Q: What does r2SCAN meta-GGA give for Br substituting for Te (next to 1 Be and 3 Hg) in BeHg3Te4 [Amm2] (1 in 16)?
A: The lattice constant a is 4.452 Å, the lattice constant b is 9.086 Å, the lattice constant c is 12.85 Å, the mean distance from the doped site to its 4 nearest neighbours is 3.165 Å and the change in volume per atom is 1.623 %.

Task: estimate the r2SCAN meta-GGA result for Al substituting for Pt in Hf4PtPd [P4/mmm] (1 in 4).
Answer: lattice constant a 3.253 Å, lattice constant c 11.02 Å, mean distance from the doped site to its 8 nearest neighbours 2.910 Å and change in volume per atom 0.877 %